Computed values

crystal, symmetry, functional, result
CuTcO4Br, "P-1, #2", HSE06 hybrid DFT, largest sphere-integrated Cu moment magnitude 0.68 μB
Sr3Mo2N6, Imm2, r2SCAN meta-GGA, B/G ratio 2.14; speed of sound (longitudinal) 4.50 km/s; shear-wave speed c_s 2.42 km/s; Debye-averaged speed of sound 2.70 km/s; Θ_D 319 K; minimal lattice thermal conductivity (k_min) 0.82 W/(m K)